First-principles data

[r²SCAN molecular dynamics] rearranged form of amorphous Al2O3 with F, one impact of a neutral 15 eV Ar atom, incident along the normal, on a line that passes 1.32 Å from F 0.7 Å above the top and 1.45 Å from Al 0.5 Å below the top, slab at 0 K, depths below the host's highest atom, negative above it (remark: one trajectory, not a mean; a learned potential made the glass): projectile KE after 1.3 fs = 15.02 eV, projectile KE after 8.9 fs = 14.90 eV, projectile KE after 16.7 fs = 13.94 eV, projectile KE after 24.9 fs = 10.89 eV, projectile KE after 34.3 fs = 9.04 eV, projectile KE after 44.7 fs = 5.91 eV
[r²SCAN molecular dynamics] rearranged form of amorphous Si3N4 with NH2 and NH, one impact of a neutral 35 eV Ar atom, incident along the normal, aimed at a point 0.1 Å from the highest Si atom, on a line that passes 0.60 Å from H 0.7 Å above the top and 0.66 Å from N at the top, slab at 0 K, depths below the host's highest atom, negative above it (remark: the total energy wasn't well conserved; one trajectory, not a mean; a learned potential made the glass): projectile KE after 30.4 fs = 10.56 eV, projectile KE after 40.7 fs = 5.35 eV, projectile KE after 63.2 fs = 0.60 eV, projectile KE after 101.8 fs = 0.50 eV, projectile KE after 171.1 fs = 0.86 eV, projectile KE after 200.7 fs = 0.87 eV
[r²SCAN molecular dynamics] fluorinated monoclinic HfO2(-111) with 18.3 × 10¹⁴ F atoms/cm², one impact of a neutral 50 eV Xe atom, incident along the normal, on a line that passes 1.14 Å from F 1.0 Å above the top and 1.30 Å from Hf 0.5 Å below the top, slab at 0 K, depths below the host's highest atom, negative above it (remark: one trajectory, not a mean): projectile KE after 49.6 fs = 16.30 eV, projectile KE after 53.7 fs = 12.81 eV, projectile KE after 113.8 fs = 0.64 eV, projectile KE after 221.5 fs = 2.82 eV, projectile KE after 310.7 fs = 3.21 eV, projectile KE after 370.5 fs = 3.18 eV
[r²SCAN molecular dynamics] α-quartz SiO2(0001) with 9.7 geminal silanols per nm² plus 5.6 HCl per nm², one impact of a neutral 25 eV Ar atom, incident along the normal, aimed at a point 0.1 Å from the highest Si atom, on a line that passes 1.22 Å from Cl 0.6 Å above the top and 0.10 Å from Si 1.1 Å below the top, slab at 0 K, depths below the host's highest atom, negative above it (remark: the total energy wasn't well conserved; one trajectory, not a mean): projectile KE after 35.9 fs = 9.41 eV, projectile KE after 47.9 fs = 4.48 eV, projectile KE after 94.4 fs = 0.67 eV, projectile KE after 170.9 fs = 0.28 eV, projectile KE after 212 fs = 0.35 eV, projectile KE after 289.3 fs = 0.62 eV